When isolated Pt adatom on an unsupported 1T-SnS₂ monolayer is calculated with HSE06, the favoured charge state q for E_F in the middle of the gap is 0.00 e, the stable charge state, max. is 1 e and the most negative stable charge state is 0.00 e.

We ran optB88-vdW//r2SCAN+rVV10 on the reaction O-H* + MoO2Cl2 → O-MoO2Cl* + HCl at a full inhibitor layer of ethanol (bound by EtOH + OH* → C2H5O* + H2O; 3.4 per nm²), less one molecule per cell, on amorphous WO3 with 4.1 OH per nm² (a model of tungsten's native oxide) (1.46 nm² cell) (remark: not checked against measurements; from a constrained structure, not a true saddle; one patch of a glass that a learned potential made) and found that its ΔE‡ relative to the separated reactants is -0.11 eV, its reaction barrier from the adsorbed state is 0.66 eV and its inhibitor-induced shift in transition-state energy (inhibited minus uninhibited surface, each at its best site) is 0.16 eV.

We ran optB88-vdW//rev-vdW-DF2 on decomposition of adsorbed CHC(O)CHC to adsorbed CCHCO and adsorbed CH on the Mo(110) surface (remark: the same calculation in rev-vdW-DF2 missed its lab check) and found that its reaction barrier measured from the adsorbed reactant is 0.68 eV.

When interstitial H in the GeO₂/Ge(001) interface region (0.8 Å into the amorphous GeO2 from interface 1, bonded to 1 O at charge +1, bonded to 1 O at charge -1, Fermi level at the VBM of Ge, against H2 molecules) is calculated with r2SCAN (remark: one site in one model; not checked against measurements), the ΔH_f (q = +1) is 0.23 eV.